{"compound": "Cd3S2SeTe3Zn3", "space_group": "Cm", "method": "revPBE0", "remark": "doubtful: it includes the strain energy of another functional's geometry", "alloy formation enthalpy from the Cm parent compounds Cd6S2SeTe3 and Zn6S2SeTe3 [meV atom⁻¹]": 2.386}
{"compound": "CdS2SeTe3Zn5", "space_group": "Cm", "method": "HSE06", "alloy formation enthalpy from the Cm parent compounds Cd6S2SeTe3 and Zn6S2SeTe3 [meV atom⁻¹]": -5.689}